Calculated properties

crystal  symmetry  system  theory  remark  ionization potential (IP) [eV]
3C-carborundum (110)  -  15.4 Å film, hydrogen-capped  DFT (PBEsol)  -  5.06
Cs2O (cesium monoxide)  R-3m, No. 166  (11-20) surface, 8.5 Å film  DFT (PBE)  -  2.03
BiSbTe3  Cm, No. 8  ultrathin sheet, 1 layer  DFT (LDA)  doubtful  4.28
BN (boron nitride)  P-6m2, No. 187  ultrathin sheet, 3 layers  DFT (r2SCAN)  -  6.02
GaP (gallium monophosphide)  -  (10-10)-cut slab, about 10 Å thick  AM05  -  5.11
GeBrI  P3m1, No. 156  ultrathin sheet, 2 layers  rev-vdW-DF2  doubtful  5.77
SiSn  P-6m2  (0001) surface, 7.0 Å film, hydrogen-capped  DFT (PBE)  -  4.56
ZnGeN2  R3m  (11-20) surface, 6.4 Å film  DFT (PBE)  -  5.60